DFT results

crystal & space group & system & functional & remark & result \\
\hline
2H-aluminum nitride & - & germanium–oxygen complex (Ge(Al)–O(N)), charge -1, spin 1/2, about C1 symmetry, nucleus: N with 3 Al at 1.82 to 1.84 Å, 2.33 Å from the atom with the most spin & r²SCAN on HSE06 geometries & this charge is never the stable one & ¹⁴N quadrupole coupling constant e²qQ/h 0.75 MHz; spin-up minus spin-down electron count in the atom's Voronoi cell 0.134 electrons \\
monoclinic hafnium oxide & - & calcium–nitrogen complex (Ca(Hf)–N(O)), charge -2, spin 1/2, on the O site with 4 Hf at a mean 2.20 Å, about C1 symmetry, nucleus: N with 3 Hf at 2.14 to 2.19 Å and 1 Ca at 2.48 Å, part of the defect and with the most spin & r²SCAN on HSE06 geometries & - & ¹⁴N quadrupole coupling constant e²qQ/h 5.85 MHz; spin-up minus spin-down electron count in the atom's Voronoi cell 0.815 electrons \\
Si2N2O & Cmc21 & Co on Si's site, charge -2, spin 3/2, about C1 symmetry, nucleus: N with 2 Si at 1.65 Å and 1 Co at 1.96 Å, 1.96 Å from the atom with the most spin, the lower in isotropic coupling's size of 2 such & r²SCAN on HSE06 geometries & the sign means little, as η is near 1 & ¹⁴N quadrupole coupling constant e²qQ/h -1.15 MHz \\
wurtzite GaN & P63mc & Li on Ga's site next to O on N's site, charge 0, spin 1/2, about Cs symmetry, nucleus: N with 4 Ga at 1.95 Å, 3.0 Å from the atom with the most spin & r²SCAN on HSE06 geometries & - & ¹⁴N quadrupole coupling constant e²qQ/h 0.34 MHz; spin-up minus spin-down electron count in the atom's Voronoi cell 0.051 electrons \\
hexagonal boron nitride & - & aluminum–boron complex (Al(B)–B(N)), at the measured lattice, charge -1, spin 1/2, about Cs symmetry, nucleus: N with 3 B at 1.43 to 1.47 Å, 2.51 Å from the atom with the most spin, mean of 2 alike & r²SCAN on HSE06 geometries & - & ¹⁴N quadrupole coupling constant e²qQ/h 0.52 MHz; spin-up minus spin-down electron count in the atom's Voronoi cell 0.037 electrons \\
MgO & Fm-3m & N on O's site next to a vacancy of Mg, charge +1, spin 1, about Cs symmetry, nucleus: N with 1 O at 1.30 Å and 1 Mg at 2.17 Å, part of the defect and with the most spin & r²SCAN on HSE06 geometries & - & ¹⁴N quadrupole coupling constant e²qQ/h 2.84 MHz; spin-up minus spin-down electron count in the atom's Voronoi cell 1.369 electrons \\
beta-silicon nitride & #176 & palladium dopant on a silicon site, charge +1, spin 1/2, about Cs symmetry, nucleus: N with 3 Si at 1.71 to 1.73 Å, 4.39 Å from the atom with the most spin & r²SCAN on HSE06 geometries & - & ¹⁴N quadrupole coupling constant e²qQ/h -1.88 MHz; spin-up minus spin-down electron count in the atom's Voronoi cell 0.033 electrons \\
rutile tin dioxide & - & nitrogen–zinc complex (N(O)–Zn(Sn)), charge -2, spin 1/2, about C2v symmetry, nucleus: N with 1 Zn at 2.06 Å and 2 Sn at 2.08 Å, part of the defect and with the most spin & r²SCAN on HSE06 geometries & - & ¹⁴N quadrupole coupling constant e²qQ/h 4.21 MHz; spin-up minus spin-down electron count in the atom's Voronoi cell 0.930 electrons \\